According to transition-state theory on HSE06-D3(BJ)//r2SCAN+rVV10, the reaction AsH3(g) → AsH2* + H* (dissociative adsorption) at two bonded surface atoms (bare Si and bare Si) on otherwise hydrogen-terminated Si(110) surface (lateral cell area of 1.25 nm²) (remark: r2SCAN+rVV10 missed its lab check on barriers) has a log10 of the rate of crossing the barrier in s⁻¹ (from the gas at 1 Torr, per free site, 1000 °C) of 4.5, a log10 of the rate constant of crossing the barrier in s⁻¹ (from the adsorbed state, 400 °C) of 9.7, a log10 of the rate constant of crossing the barrier in s⁻¹ (from the adsorbed state, 600 °C) of 10.5, a log10 of the rate constant of crossing the barrier in s⁻¹ (from the adsorbed state, 800 °C) of 11.0 and a log10 of the rate constant of crossing the barrier in s⁻¹ (from the adsorbed state, 1000 °C) of 11.3.
At the transition-state theory on HSE06-D3(BJ)//r2SCAN+rVV10 with a ωB97M-V cluster correction level, the etch step (*O)2SiF2 + CH3F(g) → (*O)SiF3 + *OCH3 (CH3F breaking the Si-O back bond; once the site has reacted with 1 HF) on OH-functionalized amorphous SiO2 at 4.1 OH/nm² (site: Si, initial bonds: F 1.57 Å, F 1.58 Å, O 1.60 Å, O 1.61 Å, bond broken: 1.61 Å, cell area: 1.45 nm²) (remark: r2SCAN+rVV10 missed its lab check on barriers; one patch of a glass that a learned potential made; one site of one small amorphous model; the surface is metastable, as it has a lower form) shows a log10 of the rate of crossing the barrier in s⁻¹ (from the gas at 1 Torr, per free site, 25 °C) of -34.1, a log10 of the rate of crossing the barrier in s⁻¹ (from the gas at 1 Torr, per free site, 250 °C) of -18.7, a log10 of the rate of crossing the barrier in s⁻¹ (from the gas at 1 Torr, per free site, 600 °C) of -10.3, a log10 of the rate constant of crossing the barrier in s⁻¹ (from the adsorbed state, 25 °C) of -29.4, a log10 of the rate constant of crossing the barrier in s⁻¹ (from the adsorbed state, 250 °C) of -11.9 and a log10 of the rate constant of crossing the barrier in s⁻¹ (from the adsorbed state, 600 °C) of -2.6.